MS2 predicts that Hg1 Pd2 Ti1 (Fm$\bar{3}$m) (remark: doubtful: it includes the strain energy of another functional's geometry) has a formation energy of -0.46 eV/atom.